{"formula": "Hf₂ScN", "sg": "P6₃/mmc, no. 194", "case": "under uniaxial strain of +2.4% in the [112̄0] direction, other dimensions fixed", "xc": "HSE", "density of states within about 0.2 eV of the Fermi level [states/eV per atom]": 0.511, "energy relative to the unstrained cell [meV/atom]": 8.295, "uniaxial stress, positive in tension [GPa]": 6.166}